DFT results

BaFrSbS$_{4}$ in P2$_{1}$/m, #11 / DFT-HSE06 / computed band gap: 3.10 eV
CdBeGe$_{2}$As$_{4}$ in I-4, #82 / DFT-HSE06 / computed band gap: 1.02 eV
Ir$_{2}$Mg$_{3}$H$_{12}$ in Cm, #8 / DFT-HSE06 / computed band gap: 4.41 eV
NH4MnBr3 in P63 / DFT-HSE06 / computed band gap: 4.70 eV
Tl$_{2}$KPO$_{4}$ in Pmn2$_{1}$, #31 / DFT-HSE06 / computed band gap: 2.08 eV
Pt$_{2}$PdSr in R-3m, #166 / DFT-r2SCAN / computed band gap: 0.00 eV
Zr3BS2 in C2/m / DFT-HSE06 / computed band gap: 0.00 eV
Ru$_{2}$MgSr$_{3}$O$_{9}$ in P2$_{1}$/c, #14 / DFT-HSE06 / computed band gap: 2.57 eV
YbBr2 in Pnnm / DFT-HSE06 / computed band gap: 3.18 eV
Ca2AlTaO6 in P21/c / DFT-HSE06 / computed band gap: 5.88 eV
UAg$_{2}$Br$_{6}$ in R-3, #148 / DFT-HSE06 / computed band gap: 2.79 eV
Bi$_{2}$AgLa in P4/nmm, #129 / r2SCAN+rVV10 / computed band gap: 0.00 eV
Bi$_{3}$Ba$_{2}$RbO$_{9}$ in P-3m1, #164 / DFT-HSE06 / computed band gap: 0.00 eV
MnGeTe3 in R-3 / DFT-HSE06 / computed band gap: 0.00 eV
ZnNi$_{3}$Ca$_{2}$As$_{4}$ in P-4m2, #115 / DFT-HSE06 / computed band gap: 0.00 eV
YTlCl$_{4}$ in C2/c, #15 / DFT-HSE06 / computed band gap: 4.94 eV